Simulation summary

crystal	symmetry	functional	result
SrMgAuSiGe	C2221	GGA-PBEsol	ΔH_f -0.5 eV atom⁻¹
NaLiCdO2	#156	AFQMC	atomization energy per atom 3.404 eV atom⁻¹
SrCaF4	#166	WC	computed minimum direct band gap 7.088 eV
NiCo2Ga3	#123	r²SCAN	single-crystal elastic constant C33 209.3 GPa; single-crystal elastic constant C44 113.7 GPa; ν (Hill average) 0.336; polycrystalline longitudinal elastic wave velocity v_l 5.594 km s⁻¹; transverse acoustic velocity v_T in polycrystalline form 2.782 km s⁻¹; θ_D from elastic constants 409.8 K